First-principles data

According to HSE06 hybrid DFT, Cr$_2$Hf$_3$C$_2$N$_3$ (space group R3m) has a density of states within about 0.2 eV of the Fermi level of 0.259 states/eV per atom, a spin polarisation near the Fermi level of 34.97 % and a largest spin moment on one atom of 2.557 μB. At the r2SCAN meta-GGA level, Pt4PdNi (space group Cmmm) shows a density of states within about 0.2 eV of the Fermi level of 0.839 states/eV per atom, a spin polarisation near the Fermi level of -9.37 % and a largest spin moment on one atom of 1.236 μB. According to r2SCAN+rVV10, MoRe$_2$Te$_6$ (space group C2/m) (at 6 GPa) has a density of states within about 0.2 eV of the Fermi level of 0.458 states/eV per atom. According to r2SCAN+rVV10, Ni$_5$Pt$_2$Fe$_2$Mn (space group P4mm) has a density of states within about 0.2 eV of the Fermi level of 0.946 states/eV per atom, a spin polarisation near the Fermi level of -62.87 % and a largest spin moment on one atom of 3.645 μB. At the OFR2 level, GeBi$_2$Se$_4$ (space group R$\bar{3}$m) (biaxially strained by +0.8% in the (0001) plane) shows a density of states within about 0.2 eV of the Fermi level of 0.442 states/eV per atom. According to DFT (PBEsol), SnZnCa (space group P6$_3$/mmc) has a density of states within about 0.2 eV of the Fermi level of 0.228 states/eV per atom. At the r2SCAN meta-GGA level, AuSb$_4$ (space group I4$_1$/a) shows a density of states within about 0.2 eV of the Fermi level of 0.503 states/eV per atom. According to WC, Zn$_5$Ag (space group Cmmm) ([010] axis strained uniaxially by -2.25%) has a density of states within about 0.2 eV of the Fermi level of 0.313 states/eV per atom. At the DFT-LDA level, TaMnAl2 (space group P4/mmm) (on the lattice of VMnAl2) shows a density of states within about 0.2 eV of the Fermi level of 0.520 states/eV per atom, a spin polarisation near the Fermi level of -42.46 % and a largest spin moment on one atom of 1.730 μB. At the DFT (PBEsol) level, NbZrO$_4$ (space group R$\bar{3}$m) ([0001] axis strained uniaxially by -1%) shows a density of states within about 0.2 eV of the Fermi level of 0.946 states/eV per atom, an energy relative to the unstrained cell of 0.134 meV/atom and a uniaxial stress, positive in tension of -1.121 GPa. At the DFT (PBEsol) level, GaFe$_3$Mg$_2$ (space group R$\bar{3}$m) shows a density of states within about 0.2 eV of the Fermi level of 0.900 states/eV per atom, a spin polarisation near the Fermi level of -42.47 %, a shear modulus (Hill average) of 61.79 GPa, a Young's modulus (Hill average) of 155.9 GPa, an elastic constant C11 of 187.9 GPa and an elastic constant C12 of 73.82 GPa. According to r2SCAN-L, Fe$_2$Hf (space group Fd$\bar{3}$m) (in the unit cell of HfMo$_2$) has a density of states within about 0.2 eV of the Fermi level of 0.530 states/eV per atom, a spin polarisation near the Fermi level of -7.33 % and a largest spin moment on one atom of 2.578 μB.